triclinic C22H12F8N6NiO2 (P-1) by r2SCAN+rVV10 => mean Bader basin volume (Ni) 11.5 Å³, mean Bader basin volume (C) 7.8 Å³, mean Bader basin volume (O) 16.5 Å³, mean Bader basin volume (N) 13.8 Å³, mean Bader basin volume (H) 6.0 Å³, mean Bader basin volume (F) 14.8 Å³
tetragonal Pu4NpO10 (I4/m) by r2SCAN shifted to the HSE06 gap => refractive index at 589 nm (across c) 2.85, refractive index at 589 nm (along c) 2.81
rhombohedral titanium ditelluride (R-3m) by r2SCAN+rVV10 (remark: elastically unstable) => density 5.52 g/cm³; vs observed: TiTe2 (P-3m1): density = 6.28 g/cm³
tetragonal Sn5MnCo4Cu10S20 (I-4) by hybrid DFT (HSE06) => calculated band gap 1.64 eV
triclinic Ni2Sc13 (P-1) by DFT (r2SCAN) => electrons per atom (filled shells, Sc 3d) 1.9, band centre from the Fermi level (filled shells, Sc 3d) -1.05 eV, electrons per atom (filled shells, Ni 3d) 8.8, band centre from the Fermi level (filled shells, Ni 3d) -2.25 eV
Ba2RhO4 (I41/acd) by hybrid DFT (HSE06) => calculated gap of one spin 1.07 eV
orthorhombic Pb4HgK3 (Pmmn) by DFT (r2SCAN) => resistivity times mean free path along worst axis 214 ×10⁻¹⁶ Ω m²
monoclinic Sn2Zn2Ca (C2/m) by DFT (r2SCAN) => nearest neighbours (Zn–Zn) 2.53 Å, nearest neighbours (Zn–Sn) 2.69 Å, nearest neighbours (Ca–Sn) 3.29 Å